B2GP-PLYP-D3(BJ)//ωB97X-D3(BJ) gives the gas-phase dissociative ionization e⁻ + CHFClI → CHFCl + I⁺ + 2 e⁻ (remark: this method's mean absolute error is over its lab check's limit) a thermodynamic threshold energy at 0 K of 12.27 eV.
ωB97M-V//ωB97X-D3(BJ) predicts that the gas-phase dissociative electron attachment e⁻ + CH2CHO → CH2=C=O⁻ + H (parent molecule: vinoxy radical) (remark: not checked against measurements) has a thermodynamic threshold energy at 0 K of 1.83 eV.
ωB97M-V//ωB97X-D3(BJ) gives the gas-phase dissociative ionization e⁻ + BF3(NH3) → BF3 + NH3⁺ + 2 e⁻ (remark: not checked against measurements) a thermodynamic threshold energy at 0 K of 10.95 eV.
r2SCAN-D4//ωB97X-D3(BJ) gives the gas-phase dissociative ionization e⁻ + MgCp(NHMe) → Mg(NHMe) + Cp⁺ + 2 e⁻ (remark: not checked against measurements) a thermodynamic threshold energy at 0 K of 11.60 eV.
r2SCAN-D4//ωB97X-D3(BJ) gives the gas-phase dissociative electron attachment e⁻ + n-C3F7OCH3 → CF3CF2CF2OCH2⁻ + H (parent molecule: heptafluoropropyl methyl ether) (remark: not checked against measurements) a thermodynamic threshold energy at 0 K of 3.17 eV.
r2SCAN-D4//ωB97X-D3(BJ) predicts that the gas-phase dissociative electron attachment e⁻ + SiH(NH2)2 → SiH(NH2) + NH2⁻ (remark: not checked against measurements) has a thermodynamic threshold energy at 0 K of 2.37 eV.
PBE0-D3(BJ)//ωB97X-D3(BJ) gives the gas-phase electron-impact dissociative ionization HCNH + e⁻ → CH⁺ + NH + 2e⁻ (parent molecule: iminomethyl radical) (remark: not checked against measurements) a thermodynamic threshold energy at 0 K of 18.10 eV.
B2GP-PLYP-D3(BJ)//ωB97X-D3(BJ) predicts that the gas-phase electron-impact dissociative ionization RhH(PF3) + e⁻ → PF3⁺ + RhH + 2e⁻ (remark: not checked against measurements) has a thermodynamic threshold energy at 0 K of 13.60 eV.
PBE0-D3(BJ)//ωB97X-D3(BJ) predicts that the gas-phase ion-pair formation e⁻ + NEt3 → CH3CH2N(CH2CH2)CH2CH3⁺ (rearranged) + H⁻ + e⁻ (parent molecule: triethylamine) (remark: not checked against measurements) has a thermodynamic threshold energy at 0 K of 7.99 eV.
B2GP-PLYP-D3(BJ)//ωB97X-D3(BJ) gives the appearance of O⁺ from gaseous SO(OH) under electron impact (co-products: S(OH) + 2 e⁻) (remark: not checked against measurements) a thermodynamic threshold energy at 0 K of 18.52 eV.
r2SCAN-D4//ωB97X-D3(BJ) predicts that the gas-phase dissociative electron attachment e⁻ + Cu(OH)(Me-amd) → Cu(Me-amd) + OH⁻ (Me-amd: N,N'-dimethylacetamidinato) (remark: not checked against measurements) has a thermodynamic threshold energy at 0 K of 1.97 eV.
CCSD(T)//ωB97X-D3(BJ) predicts that dissociative electron attachment to gas-phase P2H4 yielding PH2⁻ + PH2 (parent molecule: diphosphane) (remark: not checked against measurements) has a thermodynamic threshold energy at 0 K of 1.15 eV.